crystal, system, theory, remark, electron energy at the peak of the ionisation cross section [eV]
gaseous PO2F, name: fluorodioxophosphorus, binary-encounter-Bethe (BEB) theory on G0W0 levels//ωB97X-D3(BJ), not checked against measurements, 102
gaseous SOBr2, name: thionyl bromide, binary-encounter-Bethe (BEB) theory on G0W0 levels//ωB97X-D3(BJ), not checked against measurements, 69
gaseous SiF2(OSiH3), name: difluoro(siloxo)silicon, binary-encounter-Bethe (BEB) theory on G0W0 levels//ωB97X-D3(BJ), not checked against measurements, 88
gaseous MgCl(OH), name: chloro(hydroxo)magnesium, binary-encounter-Bethe (BEB) theory on G0W0 levels//ωB97X-D3(BJ), not checked against measurements, 69
gaseous InCl(NMe2), name: chloro(dimethylamido)indium, binary-encounter-Bethe (BEB) theory on G0W0 levels//ωB97X-D3(BJ), not checked against measurements, 70
gaseous phenol, -, binary-encounter-Bethe (BEB) theory on G0W0 levels//ωB97X-D3(BJ), not checked against measurements, 76
gaseous PCl2(NHtBu), name: (tert-butylamino)dichlorophosphine, binary-encounter-Bethe (BEB) theory on G0W0 levels//ωB97X-D3(BJ), not checked against measurements, 71
gaseous SnH3(SH), name: trihydrido(sulfanyl)tin, binary-encounter-Bethe (BEB) theory on G0W0 levels//ωB97X-D3(BJ), not checked against measurements, 57
gaseous SiH3I, name: iodosilane, binary-encounter-Bethe (BEB) theory on G0W0 levels//ωB97X-D3(BJ), not checked against measurements, 56
gaseous Se(OiPr)2, name: diisopropoxoselenium, binary-encounter-Bethe (BEB) theory on G0W0 levels//ωB97X-D3(BJ), not checked against measurements, 75
gaseous InCl(OEt), name: chloro(ethoxo)indium, binary-encounter-Bethe (BEB) theory on G0W0 levels//ωB97X-D3(BJ), not checked against measurements, 76
gaseous tfac, name: the neutral radical of the trifluoroacetylacetonato ligand, binary-encounter-Bethe (BEB) theory on G0W0 levels//ωB97X-D3(BJ), not checked against measurements, 98
gaseous Te(iPr)Cl, name: chloro(isopropyl)tellurium, binary-encounter-Bethe (BEB) theory on G0W0 levels//ωB97X-D3(BJ), not checked against measurements, 64
gaseous GeHMe2Cl, name: chlorodimethylgermane, binary-encounter-Bethe (BEB) theory on G0W0 levels//ωB97X-D3(BJ), not checked against measurements, 67
gaseous GaMe(PH3), name: methyl(phosphine)gallium, binary-encounter-Bethe (BEB) theory on G0W0 levels//ωB97X-D3(BJ), not checked against measurements, 62
gaseous MgCp(NEt2), name: (cyclopentadienyl)(diethylamido)magnesium, binary-encounter-Bethe (BEB) theory on Hartree-Fock orbitals with an ωB97M-V threshold, not checked against measurements, 72
gaseous Si(iBu)Cl2, name: dichloro(isobutyl)silicon, binary-encounter-Bethe (BEB) theory on G0W0 levels//ωB97X-D3(BJ), not checked against measurements, 69
gaseous Si(OH)(OEt)3, name: triethoxy(hydroxy)silane, binary-encounter-Bethe (BEB) theory on G0W0 levels//ωB97X-D3(BJ), not checked against measurements, 80
gaseous Mg(NH2)(NEtMe), name: amido(ethylmethylamido)magnesium, binary-encounter-Bethe (BEB) theory on G0W0 levels//ωB97X-D3(BJ), not checked against measurements, 70
gaseous Si(NH2), name: amidosilicon, binary-encounter-Bethe (BEB) theory on G0W0 levels//ωB97X-D3(BJ), not checked against measurements, 58
gaseous PH2(NHtBu), name: (tert-butylamino)phosphine, binary-encounter-Bethe (BEB) theory on G0W0 levels//ωB97X-D3(BJ), not checked against measurements, 70
gaseous Ga(EtCp)Me, name: (ethylcyclopentadienyl)(methyl)gallium, binary-encounter-Bethe (BEB) theory on G0W0 levels//ωB97X-D3(BJ), not checked against measurements, 70
gaseous GeOBr, name: bromooxogermanium, binary-encounter-Bethe (BEB) theory on G0W0 levels//ωB97X-D3(BJ), not checked against measurements, 69
gaseous GeH3(vinyl), name: vinylgermane, binary-encounter-Bethe (BEB) theory on G0W0 levels//ωB97X-D3(BJ), not checked against measurements, 65
gaseous InMe(iPr), name: isopropyl(methyl)indium, binary-encounter-Bethe (BEB) theory on G0W0 levels//ωB97X-D3(BJ), not checked against measurements, 70
gaseous InO(OH), name: hydroxooxoindium, binary-encounter-Bethe (BEB) theory on G0W0 levels//ωB97X-D3(BJ), not checked against measurements, 90
gaseous GeH3Cl, name: chlorogermane, binary-encounter-Bethe (BEB) theory on G0W0 levels//ωB97X-D3(BJ), not checked against measurements, 63
gaseous dmae, name: 2-dimethylaminoethoxyl radical, binary-encounter-Bethe (BEB) theory on G0W0 levels//ωB97X-D3(BJ), not checked against measurements, 78
gaseous BHF, name: fluorohydridoboron, binary-encounter-Bethe (BEB) theory on G0W0 levels//ωB97X-D3(BJ), not checked against measurements, 88
gaseous InMe(NMe2), name: (dimethylamido)(methyl)indium, binary-encounter-Bethe (BEB) theory on G0W0 levels//ωB97X-D3(BJ), not checked against measurements, 72